| compound | space group | functional | result |
|---|---|---|---|
| Ti3CN2 | Cmcm, #63 | r2SCAN meta-GGA | cell length a 4.252 Å; length of lattice vector b 12.82 Å; c 4.261 Å; D_calc 5.250 g/cm3; avg. NN distance rNN 2.116 Å; smallest interatomic separation 2.097 Å |
| CdZn3S4 | R3m, #160 | HSE06 hybrid DFT | cell length a 3.907 Å; c 38.65 Å; D_calc 4.259 g/cm3; avg. NN distance rNN 2.369 Å; smallest interatomic separation 2.341 Å |